Simulation summary

tetragonal Ba3GeO5 (I4/mcm), (101) slab, top layer half a layer of O, then O and Ba, from the bulk band edges | HSE06 hybrid DFT | valence band maximum below the vacuum level 5.00 eV
monoclinic TbMoO4F (P2_1/c), (001) slab, top layer O, then F (out of OF), O (out of OF) and Mo, from the bulk band edges | HSE06 hybrid DFT (remark: 4f levels left out) | valence band maximum below the vacuum level 9.85 eV